Relaxed structures from a DFT study of these cases:
- the B-N pair (interstitial B and interstitial N) in Mo (Im-3m); 108-site supercell
- interstitial B in Mo (Im-3m); 108-site supercell
- interstitial N in Mo (Im-3m); 108-site supercell

They can include metastable forms, forms that only their symmetry keeps from distorting, and reference structures, such as a clean host or a free molecule. Many lattices were held, and may come from another functional. Learned potentials proposed many of the starting structures, and made any amorphous part.

A supercell with interstitial B and interstitial N (1 B, 108 Mo and 1 N atoms), relaxed in r2SCAN:
110
Lattice="0 -9.4647 -9.4647 9.4647 -9.4647 0 -9.4647 -9.4647 0" pbc="T T T"
Mo -3.158 -22.084 -9.457
Mo 3.162 -22.07 -9.46
Mo -6.291 -18.943 -9.46
Mo -0.009 -18.92 -9.45
Mo 3.137 -18.931 -9.458
Mo -6.291 -15.761 -9.46
Mo -0.009 -15.784 -9.45
Mo 3.137 -15.773 -9.458
Mo -3.158 -12.62 -9.457
Mo 3.162 -12.634 -9.46
Mo -3.142 -25.226 -9.45
Mo -3.158 -18.932 -9.443
Mo 6.323 -18.942 -9.45
Mo -3.158 -15.771 -9.443
Mo 8.429 -17.352 -8.523
Mo -1.555 -23.644 -7.907
Mo 1.605 -23.629 -7.872
Mo -4.733 -20.511 -7.877
Mo -1.585 -20.508 -7.877
Mo 1.568 -20.5 -7.879
Mo 4.718 -20.516 -7.884
Mo -7.824 -17.352 -7.894
Mo -4.732 -17.352 -7.875
Mo -1.595 -17.352 -7.868
Mo 1.528 -17.352 -7.877
Mo 4.56 -17.352 -7.862
Mo -4.733 -14.193 -7.877
Mo -1.585 -14.196 -7.877
Mo 1.568 -14.204 -7.879
Mo 4.718 -14.188 -7.884
Mo -1.555 -11.06 -7.907
Mo 1.605 -11.075 -7.872
N 6.601 -17.352 -7.631
B 7.75 -17.352 -6.582
Mo -0.004 -22.089 -6.306
Mo -3.166 -18.93 -6.301
Mo -0.012 -18.934 -6.306
Mo 3.135 -18.937 -6.288
Mo -6.319 -15.773 -6.3
Mo -3.166 -15.774 -6.301
Mo -0.012 -15.77 -6.306
Mo 3.135 -15.767 -6.288
Mo 9.423 -15.786 -6.314
Mo 6.277 -15.714 -6.263
Mo -6.315 -12.623 -6.3
Mo -3.161 -12.622 -6.302
Mo -0.004 -12.614 -6.306
Mo 3.15 -12.616 -6.3
Mo 6.304 -12.617 -6.302
Mo -3.188 -9.525 -6.263
Mo -0.041 -9.453 -6.314
Mo 3.146 -9.466 -6.3
Mo -1.588 -17.352 -4.751
Mo -1.586 -20.514 -4.734
Mo 1.567 -20.523 -4.733
Mo -4.744 -17.352 -4.728
Mo 1.561 -17.352 -4.726
Mo 4.691 -17.352 -4.683
Mo -7.896 -14.204 -4.73
Mo -4.74 -14.201 -4.728
Mo -1.586 -14.19 -4.734
Mo 1.567 -14.181 -4.733
Mo 4.716 -14.177 -4.714
Mo 7.878 -14.195 -4.713
Mo -4.749 -11.062 -4.714
Mo -1.587 -11.044 -4.713
Mo 1.569 -11.035 -4.73
Mo 4.725 -11.038 -4.728
Mo 1.563 -7.887 -4.729
Mo -1.598 -7.887 -4.488
Mo -0.002 -18.944 -3.18
Mo -3.168 -15.772 -3.161
Mo -0.002 -15.76 -3.18
Mo -6.312 -12.631 -3.155
Mo -3.166 -12.624 -3.151
Mo -0.001 -12.607 -3.162
Mo 3.153 -12.608 -3.155
Mo 6.299 -12.615 -3.151
Mo 6.297 -9.467 -3.161
Mo -0.001 -3.168 -3.162
Mo 3.143 -15.774 -3.143
Mo 6.281 -15.755 -3.111
Mo -6.321 -9.465 -3.143
Mo -3.184 -9.484 -3.111
Mo 0.006 -9.478 -3.122
Mo 3.15 -9.461 -3.15
Mo 0.006 -6.297 -3.122
Mo 3.15 -6.313 -3.15
Mo -1.588 -17.352 -1.689
Mo 1.576 -17.352 -1.582
Mo -4.728 -14.211 -1.565
Mo -1.601 -14.164 -1.607
Mo 4.731 -14.18 -1.565
Mo 1.618 -14.135 -1.619
Mo -7.847 -11.104 -1.619
Mo -4.733 -11.059 -1.565
Mo 7.864 -11.075 -1.607
Mo -1.585 -11.037 -1.563
Mo 1.579 -11.029 -1.576
Mo 4.737 -11.028 -1.565
Mo -4.743 -7.887 -1.554
Mo 1.571 -7.887 -1.567
Mo 4.731 -7.887 -1.567
Mo -1.585 -4.738 -1.563
Mo 1.579 -4.745 -1.576
Mo -1.587 -7.887 -1.511
Mo 0.125 -15.542 -0.135
Mo -9.34 -9.697 -0.135
Mo 0.001 -12.565 0
Mo 0.001 -3.21 0

A supercell with interstitial B and interstitial N (1 B, 108 Mo and 1 N atoms), relaxed in r2SCAN:
110
Lattice="0 -9.4647 -9.4647 9.4647 -9.4647 0 -9.4647 -9.4647 0" pbc="T T T"
Mo -3.157 -22.104 -9.461
Mo 6.308 -22.064 -9.461
Mo -3.16 -18.94 -9.443
Mo -0.02 -18.934 -9.442
Mo -3.16 -15.763 -9.443
Mo -0.02 -15.77 -9.442
Mo 8.254 -17.352 -8.29
N 6.291 -17.352 -8.049
Mo -1.546 -23.659 -7.913
Mo 1.607 -23.647 -7.89
Mo -4.726 -20.52 -7.883
Mo -1.586 -20.524 -7.88
Mo 1.559 -20.515 -7.882
Mo 4.707 -20.508 -7.896
Mo -7.798 -17.352 -7.897
Mo -4.72 -17.352 -7.875
Mo -1.614 -17.352 -7.857
Mo 1.465 -17.352 -7.876
Mo 4.382 -17.352 -7.868
Mo -4.726 -14.184 -7.883
Mo -1.586 -14.18 -7.88
Mo 1.559 -14.189 -7.882
Mo 4.707 -14.196 -7.896
Mo 1.607 -11.057 -7.89
Mo -1.546 -11.045 -7.913
Mo -0.004 -22.101 -6.308
Mo 3.113 -18.951 -6.281
Mo -3.165 -18.943 -6.3
Mo -0.022 -18.941 -6.305
Mo 6.338 -18.871 -6.34
Mo -9.44 -15.771 -6.302
Mo -6.303 -15.773 -6.304
Mo -3.165 -15.76 -6.3
Mo -0.022 -15.763 -6.305
Mo 3.113 -15.753 -6.281
Mo 6.338 -15.833 -6.34
Mo 6.314 -12.653 -6.313
Mo -6.307 -12.621 -6.306
Mo -3.151 -12.586 -6.313
Mo -0.004 -12.603 -6.308
Mo 3.158 -12.618 -6.306
Mo 0.024 -9.468 -6.302
Mo 3.161 -9.467 -6.304
B -1.477 -7.887 -6.28
Mo -1.583 -20.522 -4.74
Mo 1.574 -20.52 -4.731
Mo -4.737 -17.352 -4.731
Mo -1.589 -17.352 -4.748
Mo 1.559 -17.352 -4.736
Mo 4.714 -17.352 -4.707
Mo -7.879 -14.191 -4.726
Mo -4.729 -14.189 -4.737
Mo -1.583 -14.182 -4.74
Mo 1.574 -14.183 -4.731
Mo 4.74 -14.202 -4.743
Mo 7.887 -14.209 -4.718
Mo 4.736 -11.05 -4.737
Mo -4.724 -11.037 -4.743
Mo -1.578 -11.03 -4.718
Mo 1.586 -11.048 -4.726
Mo 1.586 -7.887 -4.703
Mo -1.582 -7.887 -4.313
Mo 0.002 -22.081 -3.16
Mo 0 -18.939 -3.185
Mo -6.308 -15.769 -3.159
Mo -3.16 -15.772 -3.157
Mo 0 -15.765 -3.185
Mo 3.151 -15.77 -3.154
Mo -6.311 -12.619 -3.156
Mo -3.159 -12.624 -3.159
Mo 0.002 -12.623 -3.16
Mo 3.153 -12.621 -3.156
Mo 6.306 -12.615 -3.159
Mo -6.314 -9.47 -3.154
Mo 3.157 -9.47 -3.159
Mo 6.305 -9.467 -3.157
Mo 6.269 -15.738 -3.106
Mo -3.196 -9.502 -3.106
Mo 0.029 -9.503 -3.095
Mo 0.029 -6.272 -3.095
Mo -1.561 -17.352 -1.678
Mo 1.61 -17.352 -1.613
Mo -4.733 -14.197 -1.585
Mo -1.584 -14.186 -1.606
Mo 1.604 -14.17 -1.605
Mo 4.731 -14.181 -1.574
Mo -7.861 -11.069 -1.605
Mo -4.734 -11.058 -1.574
Mo -1.584 -11.054 -1.561
Mo 1.58 -11.055 -1.577
Mo 7.881 -11.053 -1.606
Mo 4.731 -11.042 -1.585
Mo -4.73 -7.887 -1.559
Mo 1.561 -7.887 -1.557
Mo 4.697 -7.887 -1.604
Mo -1.584 -4.721 -1.561
Mo 1.58 -4.719 -1.577
Mo -1.586 -7.887 -1.469
Mo 0.097 -15.688 -0.102
Mo -9.368 -9.551 -0.102
Mo -6.307 -12.62 -0.001
Mo 0.001 -12.604 -0.002
Mo 3.157 -12.619 -0.001
Mo -6.283 -9.474 0.001
Mo 3.109 -9.485 -0.011
Mo 6.293 -9.456 -0.009
Mo -6.283 -6.3 0.001
Mo 3.109 -6.289 -0.011
Mo 6.293 -6.318 -0.009
Mo 0.001 -3.171 -0.002

A supercell with interstitial B and interstitial N (1 B, 108 Mo and 1 N atoms), relaxed in r2SCAN:
110
Lattice="0 -9.4647 -9.4647 9.4647 -9.4647 0 -9.4647 -9.4647 0" pbc="T T T"
Mo -0.001 -22.086 -9.457
Mo 3.15 -22.08 -9.459
Mo -6.316 -18.937 -9.454
Mo 3.157 -18.928 -9.457
Mo -6.315 -15.772 -9.453
Mo -3.158 -12.614 -9.453
Mo 0.008 -12.613 -9.454
Mo 3.155 -12.62 -9.458
Mo -3.161 -18.942 -9.43
Mo 0.01 -18.939 -9.432
Mo -3.159 -15.77 -9.409
Mo 0.013 -15.769 -9.43
Mo 7.807 -17.272 -8.285
Mo -1.614 -23.689 -7.905
Mo 1.561 -23.662 -7.892
Mo -4.733 -20.529 -7.883
Mo -1.578 -20.531 -7.877
Mo 1.581 -20.511 -7.882
Mo 4.732 -20.491 -7.892
Mo -4.75 -17.359 -7.878
Mo -1.573 -17.357 -7.859
Mo 1.601 -17.352 -7.877
Mo -7.91 -17.349 -7.909
Mo 4.76 -17.315 -7.905
N 6.261 -15.726 -7.915
Mo -4.743 -14.186 -7.885
Mo -1.571 -14.179 -7.878
Mo 1.599 -14.197 -7.883
Mo 4.764 -14.228 -7.889
Mo -1.58 -11.019 -7.909
Mo 1.581 -11.046 -7.895
Mo -0.005 -22.104 -6.314
Mo 3.149 -22.078 -6.316
Mo -3.162 -18.947 -6.319
Mo 0.012 -18.942 -6.314
Mo 3.175 -18.924 -6.314
Mo -6.334 -15.775 -6.32
Mo -3.161 -15.769 -6.341
Mo 0.018 -15.767 -6.319
Mo 3.167 -15.78 -6.283
Mo -3.154 -12.595 -6.32
Mo 0.002 -12.601 -6.315
Mo 3.158 -12.623 -6.309
Mo 6.316 -12.632 -6.283
Mo -0.012 -9.453 -6.312
Mo 3.136 -9.467 -6.315
Mo -3.134 -9.45 -6.281
B -1.541 -7.924 -6.289
Mo -0.015 -6.331 -6.281
Mo 6.38 -15.844 -5.963
Mo -4.746 -17.358 -4.766
Mo -1.573 -17.356 -4.785
Mo -4.741 -14.189 -4.765
Mo -1.572 -14.183 -4.766
Mo -1.573 -20.513 -4.742
Mo 1.579 -20.509 -4.737
Mo 1.584 -17.356 -4.742
Mo 4.718 -17.377 -4.664
Mo -7.882 -14.19 -4.732
Mo 1.583 -14.191 -4.742
Mo 4.728 -14.192 -4.701
Mo 7.913 -14.183 -4.664
Mo -4.74 -11.048 -4.732
Mo -1.572 -11.037 -4.707
Mo 1.583 -11.047 -4.728
Mo 4.726 -11.047 -4.742
Mo 1.573 -7.893 -4.707
Mo -1.561 -7.904 -4.283
Mo -3.155 -15.775 -3.299
Mo -3.159 -18.939 -3.2
Mo 0.009 -18.939 -3.186
Mo -6.313 -15.772 -3.184
Mo 0.01 -15.77 -3.2
Mo -6.32 -12.609 -3.167
Mo -3.158 -12.616 -3.184
Mo 0.013 -12.616 -3.167
Mo 3.154 -12.619 -3.15
Mo 3.151 -9.478 -3.167
Mo 3.148 -15.773 -3.135
Mo -9.456 -12.607 -3.146
Mo 6.308 -12.613 -3.135
Mo -6.323 -9.473 -3.146
Mo -3.192 -9.504 -3.074
Mo 0.047 -9.512 -3.084
Mo 0.039 -6.272 -3.074
Mo -3.188 -6.277 -2.991
Mo -1.557 -17.372 -1.728
Mo -1.554 -14.17 -1.651
Mo 4.705 -7.911 -1.651
Mo 1.583 -17.355 -1.599
Mo -4.769 -14.16 -1.641
Mo 1.588 -14.189 -1.591
Mo 1.587 -11.052 -1.567
Mo 4.725 -11.053 -1.591
Mo -7.886 -11.043 -1.589
Mo -4.747 -11.047 -1.564
Mo 7.89 -11.048 -1.599
Mo 1.582 -4.718 -1.564
Mo 4.722 -14.187 -1.548
Mo -1.573 -11.046 -1.549
Mo -4.745 -7.892 -1.533
Mo 1.582 -7.892 -1.549
Mo -1.572 -4.719 -1.533
Mo -1.578 -7.887 -1.44
Mo -3.187 -15.742 -0.408
Mo 0.03 -15.743 -0.078
Mo 6.278 -9.495 -0.078
Mo 0.013 -18.942 -0.038
Mo -3.157 -12.615 -0.026
Mo 3.15 -6.307 -0.026

A supercell with interstitial B and interstitial N (1 B, 108 Mo and 1 N atoms), relaxed in r2SCAN:
110
Lattice="0 -9.4647 -9.4647 9.4647 -9.4647 0 -9.4647 -9.4647 0" pbc="T T T"
Mo -3.163 -22.061 -9.459
Mo 0.004 -21.964 -9.458
Mo 3.16 -18.921 -9.462
Mo 3.16 -15.783 -9.462
Mo 0.004 -12.74 -9.458
Mo -3.163 -12.643 -9.459
Mo -3.168 -18.924 -9.439
Mo 0.003 -18.901 -9.437
Mo -3.168 -15.78 -9.439
Mo 0.003 -15.802 -9.437
Mo 7.918 -17.352 -8.337
Mo -1.595 -23.611 -7.886
Mo 1.598 -23.609 -7.871
Mo -4.736 -20.507 -7.879
Mo -1.582 -20.489 -7.871
Mo 1.586 -20.485 -7.877
Mo 4.727 -20.511 -7.889
Mo -7.915 -17.352 -7.946
Mo -4.76 -17.352 -7.881
Mo -1.587 -17.352 -7.853
Mo 1.592 -17.352 -7.872
Mo 4.751 -17.352 -7.914
Mo -4.736 -14.197 -7.879
Mo -1.582 -14.215 -7.871
Mo 1.586 -14.219 -7.877
Mo 4.727 -14.193 -7.889
Mo -1.595 -11.093 -7.886
Mo 1.598 -11.095 -7.871
B 7.881 -17.352 -6.357
Mo -0.003 -22.079 -6.302
Mo -3.167 -18.929 -6.304
Mo 0.007 -18.927 -6.299
Mo 3.178 -18.921 -6.306
Mo -6.331 -15.784 -6.316
Mo -3.167 -15.775 -6.304
Mo 0.007 -15.777 -6.299
Mo 3.178 -15.782 -6.306
Mo 6.329 -15.793 -6.312
Mo 9.444 -15.776 -6.307
Mo -6.304 -12.613 -6.302
Mo -3.161 -12.614 -6.301
Mo -0.003 -12.625 -6.302
Mo 3.161 -12.626 -6.302
Mo 6.304 -12.625 -6.301
Mo -0.021 -9.463 -6.307
Mo 3.133 -9.455 -6.316
Mo -3.135 -9.446 -6.312
Mo -1.582 -20.513 -4.742
Mo 1.585 -20.51 -4.742
Mo -4.741 -17.352 -4.742
Mo -1.575 -17.352 -4.742
Mo 1.588 -17.352 -4.728
Mo 4.736 -17.352 -4.713
Mo -7.882 -14.197 -4.728
Mo -4.736 -14.193 -4.741
Mo -1.582 -14.191 -4.742
Mo 1.585 -14.194 -4.742
Mo 4.731 -14.19 -4.73
Mo 7.882 -14.201 -4.708
Mo -4.734 -11.049 -4.73
Mo -1.582 -11.038 -4.708
Mo 1.583 -11.042 -4.728
Mo 4.729 -11.046 -4.741
Mo 1.564 -7.887 -4.731
Mo -1.579 -7.887 -4.357
Mo 0.008 -18.963 -3.184
Mo -3.153 -18.93 -3.175
Mo 3.153 -18.93 -3.16
Mo -6.302 -15.779 -3.164
Mo -3.153 -15.774 -3.175
Mo 3.153 -15.773 -3.16
Mo 0.008 -15.741 -3.184
Mo -6.302 -12.631 -3.165
Mo -3.165 -12.616 -3.163
Mo 0.003 -12.598 -3.163
Mo 3.163 -12.608 -3.165
Mo 6.3 -12.623 -3.163
Mo 3.163 -9.461 -3.164
Mo 0.003 -3.176 -3.163
Mo 6.272 -15.747 -3.102
Mo -3.193 -9.492 -3.102
Mo 0.033 -9.486 -3.102
Mo 0.033 -6.289 -3.102
Mo -1.543 -17.352 -1.671
Mo 1.576 -17.352 -1.591
Mo -4.741 -14.192 -1.595
Mo 4.727 -14.189 -1.572
Mo -1.596 -14.143 -1.613
Mo 1.605 -14.138 -1.612
Mo -7.86 -11.101 -1.612
Mo -4.738 -11.05 -1.572
Mo 7.868 -11.096 -1.613
Mo -1.582 -11.024 -1.557
Mo 1.588 -11.023 -1.573
Mo 4.724 -11.047 -1.595
Mo -4.75 -7.887 -1.553
Mo 1.59 -7.887 -1.562
Mo 4.739 -7.887 -1.598
Mo -1.582 -4.751 -1.557
Mo 1.588 -4.752 -1.573
Mo -1.585 -7.887 -1.478
N 0.075 -17.352 -0.153
Mo -3.191 -15.722 -0.049
Mo 3.159 -15.742 -0.002
Mo 0.024 -15.402 -0.023
Mo 3.162 -12.594 0
Mo -6.306 -9.497 -0.002
Mo 6.273 -9.517 -0.049
Mo 3.162 -3.181 0
Mo 0.024 -0.372 -0.023
